At the DFT-r2SCAN level, Mg3Pd7 in C2/m shows a Re(ε) at 633 nm of -6.6 and an imaginary part of the dielectric constant at a wavelength of 633 nm of 21. According to DFT-r2SCAN, SrAu2 in I41/amd has a Re(ε) at 633 nm of 0.85 and an imaginary part of the dielectric constant at a wavelength of 633 nm of 11. At the DFT-r2SCAN level, Sc6PtAs2Se3 in C2/m shows a Re(ε) at 633 nm of 4.4 and an imaginary part of the dielectric constant at a wavelength of 633 nm of 6.6. At the DFT-r2SCAN level, Sc2MgIr in P4/mmm shows a Re(ε) at 633 nm of -2.4 and an imaginary part of the dielectric constant at a wavelength of 633 nm of 15. At the DFT-r2SCAN level, hafnium dodecaboride in Fm-3m shows a Re(ε) at 633 nm of -2.0 and an imaginary part of the dielectric constant at a wavelength of 633 nm of 2.9. At the DFT-r2SCAN level, SrMgRh in Pnma shows a Re(ε) at 633 nm of -2.8 and an imaginary part of the dielectric constant at a wavelength of 633 nm of 16. At the DFT-r2SCAN level, ScHfAu in C2/m shows a Re(ε) at 633 nm of -1.5 and an imaginary part of the dielectric constant at a wavelength of 633 nm of 18. According to DFT-r2SCAN, La2NiRh in P21/m has a Re(ε) at 633 nm of 0.11 and an imaginary part of the dielectric constant at a wavelength of 633 nm of 28. According to DFT-r2SCAN, ScNi4Au in F-43m has a Re(ε) at 633 nm of -13 and an imaginary part of the dielectric constant at a wavelength of 633 nm of 23. According to DFT-r2SCAN, CaPtInGa in C2/m has a Re(ε) at 633 nm of -2.5 and an imaginary part of the dielectric constant at a wavelength of 633 nm of 16. At the DFT-r2SCAN level, CaAg4In2 in R-3m shows a Re(ε) at 633 nm of -18 and an imaginary part of the dielectric constant at a wavelength of 633 nm of 9.5. According to DFT-r2SCAN, CeRhC2 in P43 has a Re(ε) at 633 nm of 13 and an imaginary part of the dielectric constant at a wavelength of 633 nm of 18. According to DFT-r2SCAN, TiTa4Ir5 in P4/mmm has a Re(ε) at 633 nm of 14 and an imaginary part of the dielectric constant at a wavelength of 633 nm of 17. At the DFT-r2SCAN level, LaAg6Al2 in P4/mmm shows a Re(ε) at 633 nm of -11 and an imaginary part of the dielectric constant at a wavelength of 633 nm of 15. According to DFT-r2SCAN, CuSi2P3 in Imm2 has a Re(ε) at 633 nm of 16 and an imaginary part of the dielectric constant at a wavelength of 633 nm of 1.6. At the r2SCAN+rVV10 level, TlSe-type In0.5Ga0.5Te in I4/mcm shows a Re(ε) at 633 nm of 22 and an imaginary part of the dielectric constant at a wavelength of 633 nm of 8.7.